DFT results

When TiRuRhIr in Pmmm is calculated with r2SCAN meta-GGA, the mean Bader basin volume (Ti) is 8.6 Å³, the mean Bader basin volume (Ru) is 15.0 Å³, the mean Bader basin volume (Rh) is 15.2 Å³ and the mean Bader basin volume (Ir) is 17.5 Å³. When BiAuTe₂ in R3̄m, no. 166 is calculated with r2SCAN+rVV10, the mean Bader basin volume (Bi) is 26.9 Å³, the mean Bader basin volume (Au) is 42.9 Å³ and the mean Bader basin volume (Te) is 41.5 Å³. We ran r2SCAN+U on NiSnTeO₆ in P3̄1c, no. 163 and found that its mean Bader basin volume (Ni) is 8.4 Å³, its mean Bader basin volume (Sn) is 10.1 Å³, its mean Bader basin volume (Te) is 8.3 Å³ and its mean Bader basin volume (O) is 12.1 Å³. When SmCrB₄ in Pbam, no. 55 is calculated with r2SCAN meta-GGA, the mean Bader basin volume (Sm) is 15.0 Å³, the mean Bader basin volume (Cr) is 9.7 Å³ and the mean Bader basin volume (B) is 9.2 Å³.